{"formula": "diamond(111), with one H on each top C atom", "case": "Cl atom (in ClMoO2; bonded to Mo) of the adsorbed product of the step C-H* + MoO2Cl2 → C-MoO2Cl* + HCl, coverage 1.14 per nm²", "xc": "PBEsol ΔSCF on r²SCAN+rVV10 geometries", "remark": "not checked against measurements; the product may have lower forms; less sure, as electrons probably drifted into a level that the hole pulls down", "core-level Cl 2p3/2 binding-energy shift (relative to Cl bonded to Mo in gaseous MoO2Cl2) [eV]": -3.02}
{"formula": "AlN", "case": "Ca_Al–Zr_Al complex, charge +1, spin 1/2, about C1 symmetry, nucleus: Al with 4 N at 1.85 to 1.90 Å, 1.9 Å from the atom with the most spin, the lower in isotropic coupling's size of 2 such", "xc": "DFT-HSE06", "remark": "the isotropic part lacks core polarization", "principal ²⁷Al hyperfine value (smallest in size) [MHz]": -25.7, "principal ²⁷Al hyperfine value (middle in size) [MHz]": -27.6, "principal ²⁷Al hyperfine value (largest in size) [MHz]": -28.4}
{"formula": "GaAs", "case": "Te_As–H_i complex, charge 0, C3v symmetry, local vibrational mode: the highest of 2, mainly a stretch of Ga-H", "xc": "PBEsol at r²SCAN's lattice", "harmonic wavenumber (64-site cell, one k-point) [cm-1]": 1574}
{"formula": "polar Pca2₁ phase of HfO2 with 6.25 cat.% Sr and 12.5 cat.% Nb", "case": "stress-free, one quasi-random Hf26Nb4Sr2O64 cell", "xc": "DFT (LDA)", "remark": "not checked against measurements", "mean optical permittivity": 5.36}
{"formula": "hydroxylated alpha-Al2O3 (0001) carrying 15.3 × 10¹⁴ bridging OH/cm²", "case": "band of the skeletal bend at CH bonded to two C (mixed with the skeletal bend at C bonded to two C and Si; the 4th highest in wavenumber of 4 such; one mode per cell) at the reacting site after the step O-H* + SiPh(OMe)3 → O-SiPh(OMe)2* + MeOH, 1.4 nm² cell", "xc": "rev-vdW-DF2", "remark": "such values missed their lab check in r2SCAN+rVV10; the product may have lower forms", "harmonic wavenumber [cm-1]": 389}
{"formula": "substrate-free Hf0.5Zr0.5O2 film 6 cation layers thick, cut parallel to the (100) plane of the antipolar Pbca crystal", "case": "indexed on a 10.0 × 5.2 × 5.1 Å cell, Hf and Zr in alternate planes, with 2 × (O added as a peroxide) on each face per 27 Å² cell", "xc": "HSE06 on r²SCAN+rVV10 geometries", "remark": "not checked against measurements", "surface energy (mean of both faces, relative to the crystal and free O2 at 0 K) [J/m²]": 2.17, "energy relative to the bulk monoclinic (P21/c) phase and free O2 at 0 K [meV per cation]": 653.0, "energy of the crystal that it was cut from relative to the bulk monoclinic (P21/c) phase [meV per cation]": 55.4, "magnitude of the difference between its faces' vacuum levels [eV]": 0.01}
{"formula": "NaCl", "sg": "#225", "case": "in shear on (111) along [11-2], other stresses relaxed", "xc": "DFT-PBEsol", "remark": "past the first instability in r2SCAN", "true shear stress (at 28% shear strain) [GPa]": 4.13, "true shear stress (at 31.5% shear strain) [GPa]": 4.39, "true shear stress (at 35% shear strain) [GPa]": 4.55, "true shear stress (at 38.5% shear strain) [GPa]": 4.64, "true shear stress (at 42% shear strain) [GPa]": 4.68, "true shear stress (at 45.5% shear strain) [GPa]": 4.62}
{"formula": "CoSi", "sg": "#198", "case": "P bound to the Si vacancy, P next to 7 Co and 6 Si", "xc": "RPBE on rescaled r²SCAN geometries", "remark": "not checked against measurements", "binding energy of interstitial P to the vacancy (positive if they attract, without zero-point energy) [eV]": 7.27, "binding energy of interstitial P to the vacancy (positive if they attract, with zero-point energy from r2SCAN) [eV]": 7.28}
{"formula": "surface step CH3N(C)CH2C(CH3)O* + O* → CH3N(C)CH2C(CH2)O* + OH* on the (111) face of nickel", "xc": "RPBE//rev-vdW-DF2", "remark": "not checked against measurements", "reaction energy (each species adsorbed separately) [eV]": -0.03}
{"formula": "GaN", "case": "Mn_Ga–Li_i complex, charge 0, spin 5/2, about Cs symmetry, nucleus: Ga with 4 N at 1.93 to 1.96 Å, 3.14 Å from the atom with the most spin, mean of 2 alike", "xc": "DFT-HSE06", "remark": "the isotropic part lacks core polarization", "principal ⁶⁹Ga hyperfine value (smallest in size) [MHz]": 5.70, "principal ⁶⁹Ga hyperfine value (middle in size) [MHz]": 6.36, "principal ⁶⁹Ga hyperfine value (largest in size) [MHz]": 7.79}
{"formula": "amorphous In-Ga-Zn oxide (In:Ga:Zn = 3:1:1)", "case": "O atom (bonded to 3 In at 2.10 to 2.16 Å), defect-free, quenched sample 8", "xc": "HSE06 on r²SCAN geometries", "remark": "such values missed their lab check; a learned potential made the glass", "quadrupole coupling C_Q of ¹⁷O [MHz]": 5.12}
{"formula": "BN", "sg": "#216", "case": "Si_B–H_i complex, charge +1, spin 1/2, about C3v symmetry", "xc": "PBEsol on HSE06 geometries", "remark": "this charge is never the stable one", "net spin on all the B atoms [electrons]": 0.13, "net spin on all the H atoms [electrons]": 0.43, "net spin on all the N atoms [electrons]": 0.40, "net spin on all the Si atoms [electrons]": 0.04}